Simulation summary

Compound; Space group; Case; Method; Remark; Result
dissociation of adsorbed MoO₂Cl₂ into adsorbed MoO₂Cl and Cl on CO-precovered Mo(321) (7.2 CO per nm²); -; 1.11 nm² cell; rev-vdW-DF2; "this method missed its lab check on clean surfaces' barriers; the barrier may be too high, as the path starts above the reactants' lowest state; the surface itself rearranges; the layer rearranges into a higher form than its reference, and a lower one may exist"; transition-state energy referenced to the vapour-phase reactant -3.84 eV
SiCl₃CH₃(ads) → CH₃(ads) + SiCl₃(ads) on mixed-terminated (Si/Ti) Ti₅Si₃(0001); -; -; harmonic transition-state theory on optB88-vdW//rev-vdW-DF2; "the same calculation in rev-vdW-DF2 missed its lab check on barriers; the program warned about an electronic state; only an estimate, as no saddle converged"; "log10 k_fwd (s⁻¹) at 200 °C 11.0; log10 k_fwd (s⁻¹) at 300 °C 11.4; log10 k_fwd (s⁻¹) at 400 °C 11.7; 300 °C reverse rate constant per site at unit coverages, log10(k/s⁻¹) -8.3; log₁₀ of the surface reaction probability per collision from the gas phase at 300 °C 0.0"
amorphous indium gallium zinc oxide with an atomic ratio of In:Ga:Zn = 1:2:1; -; O atom (of those within 4 Å) whose 1s level changes most at an O vacancy (charge +2); r²SCAN with a full core hole; "such values missed their lab check; a learned potential made the glass; some sites aren't minima in HSE06; some sites include a lasting rearrangement of the glass"; "center of gravity of the O K-edge absorption spectrum between 528 and 548 eV (broadened by 1 eV, calibrated against the measured peak of ZnO, highest of 34 sites) 538.99 eV; 1σ width of the distribution of O K-edge spectral centroids over 34 absorbing sites 0.26 eV; spectral centroid E_c of the O K-edge absorption over 528–548 eV at 1 eV broadening, calibrated using the measured ZnO peak and averaged over the 6 sites with 2 Ga + 1 Zn coordination 538.67 eV; spectral centroid E_c of the O K-edge absorption over 528–548 eV at 1 eV broadening, calibrated using the measured ZnO peak and averaged over the 3 sites with 2 Ga + 2 Zn coordination 538.48 eV; normalized first moment of the O K-edge absorption spectrum over 528–548 eV (1 eV broadening, calibrated to the measured ZnO peak, 3-site average for O bound to 3 Ga) 538.73 eV; spectral centroid E_c of the O K-edge absorption over 528–548 eV at 1 eV broadening, calibrated using the measured ZnO peak and averaged over the 3 sites with 2 In + 1 Ga coordination 538.35 eV"
amorphous Al2O3 on amorphous InGaZn4O7; -; "Zn atom (bonded to 1 N at 1.93 Å and 3 O at 1.95 to 2.17 Å; bonded to the added N; 2.9 Å into the amorphous InGaZn4O7 from the interface) at an O vacancy with added N (charge 0; spin moment 1 μB; 2.2 Å into the amorphous InGaZn4O7 from the interface) in a stack"; r²SCAN ΔSCF on HSE06 geometries; "atoms' shifts narrowly missed their lab check; one small model of the interface; the mean of any spin-split line"; Zn 2p BE shift vs. the same atom without the defect -0.28 eV
BN; -; recoiling N atom, hexagonal BN structure, bonded to 3 B, 192-atom cell at 0 K, at r2SCAN+rVV10's lattice, kicked about 3° off [10-10], 57° from pointing at a bonded neighbour, on a line that passes 0.1 Å from the B atom 2.9 Å ahead; r²SCAN molecular dynamics; -; "highest kinetic energy reached by any atom except the primary knock-on atom after a recoil of 11.9 eV 2.2 eV; highest kinetic energy reached by any atom except the primary knock-on atom after a recoil of 14.3 eV 2.3 eV; highest kinetic energy reached by any atom except the primary knock-on atom after a recoil of 17.2 eV 2.2 eV; highest kinetic energy reached by any atom except the primary knock-on atom after a recoil of 20.6 eV 1.8 eV; highest kinetic energy reached by any atom except the primary knock-on atom after a recoil of 24.8 eV 2.9 eV; highest kinetic energy reached by any atom except the primary knock-on atom after a recoil of 29.7 eV 3.2 eV"
anatase TiO₂; -; substitutional germanium impurity at the titanium site, net spin 1 μB at charge +1 and 0 μB at charge 0; r²SCAN; "one charge would lose its carrier to a band; from an extrapolated curve; such values missed their lab check"; "Franck–Condon relaxation energy in charge state +1 after a vertical transition from charge state 0 0.56 eV; Huang-Rhys parameter for charge state +1, from the relaxed geometry of charge state 0 13"
monoclinic ZrO2; P21/c; Nb on Zr's site next to a vacancy of O, charge -2, spin 1/2, on the O site with 4 Zr at a mean 2.21 Å, about C1 symmetry, nucleus: Zr with 6 O at 2.02 to 2.35 Å, 3.13 Å from the atom with the most spin; r²SCAN on HSE06 geometries; "not checked against measurements; the sign means little, as η is near 1"; quadrupole interaction constant eQV_zz/h for zirconium-91 22.3 MHz
clean AlAs(110) surface; -; reaction Te (adatom) + As (top layer) → Te (top layer) + As (adatom) (incorporation of an adatom), 1.36 nm² cell; r²SCAN+rVV10; -; "mean length of the Te atom's bonds to the host (as an adatom) 2.87 Å; mean length of the Te atom's bonds to the host (in the top layer) 2.76 Å"